Calculated properties

With optB88-vdW//r²SCAN+rVV10, we obtain for the reaction [C6H6N]* + Ru(tmm)(CO)3 → [C6H6N]Ru(tmm)(CO)2* + CO (Ru(tmm)(CO)3 = tricarbonyl(trimethylenemethane)ruthenium) at a full inhibitor layer of aniline (bound by aniline → C6H6N* + H*; 1.4 per nm²) on dried amorphous SiO2 surface exposing strained Si sites (free OH density 1.4 nm⁻²) (1.45 nm² cell) (remark: not checked against measurements; an unconfirmed saddle; one patch of a glass that a learned potential made; the slab has a lower form) an ETS relative to the separated reactants of 0.94 eV and an activation energy from the adsorbed state of 1.80 eV.

Calculations on the reaction [C2H6N]* + AlMe3 → Me* + [C2H6N]AlMe2 (AlMe3 = trimethylaluminium) at a full inhibitor layer of bis(dimethylamino)dimethylsilane (bound by SiMe2(NMe2)2 → SiC4H12N* + C2H6N*; 1.3 per nm²) on bare W(110) surface (1.48 nm² cell) with r²SCAN+rVV10 (remark: not checked against measurements; from a constrained structure, not a true saddle) yield an ETS relative to the separated reactants of -1.02 eV.

With r²SCAN+rVV10, we obtain for the reaction N-H* + MoCl5 → N-MoCl4* + HCl at a full inhibitor layer of benzenethiol (bound by PhSH + NH2* → C6H5S* + NH3; 3.4 per nm²), less one molecule per cell, on a-Si3N4 slab terminated by NH2 (4.3 nm⁻²) and NH (4.3 nm⁻²) (1.16 nm² cell) (remark: not checked against measurements; from a constrained structure, not a true saddle; its edge-sharing tetrahedra may be unusually reactive; one patch of a glass that a learned potential made; the slab has a lower form) an ETS relative to the separated reactants of -0.83 eV, an activation energy from the adsorbed state of 0.44 eV and a transition-state energy difference between the inhibited and uninhibited surfaces (inhibited − uninhibited, each at its best site) of 0.16 eV.

With r²SCAN+rVV10, we obtain for the reaction Hf(OtBu)4 → Hf(OtBu)3* + OtBu* (Hf(OtBu)4 = tetrakis(tert-butoxo)hafnium) at a full inhibitor layer of butylphosphonic acid (bound by BuPO3H2 → PC4H10O3* + ½ H2; 5.7 per nm²) on bare Ru(0001) surface (1.57 nm² cell) (remark: not checked against measurements; a surface atom is drawn up, over an unknown barrier; from a constrained structure, not a true saddle; the reference layer relaxed to a lower form) an ETS relative to the separated reactants of 6.62 eV, an activation energy from the adsorbed state of 7.40 eV and a transition-state energy difference between the inhibited and uninhibited surfaces (inhibited − uninhibited, each at its best site) of 9.07 eV.